BaCu (space group R-3m, no. 166); rev-vdW-DF2; density 4.84 g/cm³; energy above competing phases -42 meV/atom; states at Fermi level 0.52 per eV per atom
Lu2FeAl3 (space group R-3m, no. 166); r2SCAN; density 7.37 g/cm³; energy above competing phases 12 meV/atom; cohesive energy 4.45 eV/atom; states at Fermi level 0.69 per eV per atom
ScInTe3 (space group Cmc21, no. 36); r2SCAN+rVV10; density 5.43 g/cm³; energy above competing phases 17 meV/atom; cohesive energy 3.76 eV/atom
Sc5Ir4Ag (space group P4/mmm); r2SCAN; density 10.62 g/cm³; energy above competing phases -3 meV/atom; cohesive energy 6.11 eV/atom; states at Fermi level 0.27 per eV per atom
NaAlTe2 (space group I4/mcm, no. 140); r2SCAN+rVV10; density 4.41 g/cm³; energy above competing phases -4 meV/atom; cohesive energy 3.27 eV/atom
Bi2WO6 (space group Aea2, no. 41); r2SCAN; density 9.23 g/cm³; energy above competing phases -44 meV/atom; cohesive energy 5.13 eV/atom [experimental value: Bi2WO6 (Pca21): density = 9.5 g/cm³]
InS2 (space group C2/m); r2SCAN+rVV10; density 4.36 g/cm³; energy above competing phases 74 meV/atom; cohesive energy 3.50 eV/atom
CoZn3 (space group I4/mmm, no. 139), without spin polarization; r2SCAN; density 8.52 g/cm³; cohesive energy 2.25 eV/atom; states at Fermi level 0.49 per eV per atom